Simulation summary

L12 scandium trialuminide (+1.6% biaxial strain in the (111) plane) was studied in PBE, where its mean atomic volume equals 17.7 Å³ per atom.

CdZnSe2 (P-4m2, #115) (-1% uniaxial strain along [001]) was studied in Stillinger-Weber (force field), where its mean atomic volume equals 25.0 Å³ per atom.

SnSi3 (P3m1, #156) was studied in LDA, where its mean atomic volume equals 22.6 Å³ per atom.

Within optB88-vdW, TiLi2Al (Fm-3m, #225) is found to have a mean atomic volume of 14.7 Å³ per atom.